Simulation summary

| compound | system | method | remark | avg. M–OH bond length (surface OH, bound to 5 cations) [Å] | average net charge from Bader analysis of surface OH attached to 5 metal centers [e] | mean metal–ligand bond length of surface H$_{2}$O species attached to 1 metal centre [Å] | mean net Bader charge of H$_{2}$O attached to 1 cation at the surface [e] |
|---|---|---|---|---|---|---|---|
| free-standing 4-cation-layer (10$\bar{1}$0) slab of hexagonal P-3m1 La$_{2}$O$_{3}$ | indexed using lattice parameters 3.9, 3.9 and 6.1 Å, 2×1 simulation cell, 5 H$_{2}$O per 48 Å² added to each of the two surfaces | r²SCAN+rVV10 | not checked against measurements | 2.73 | -0.77 | 2.73 | -0.03 |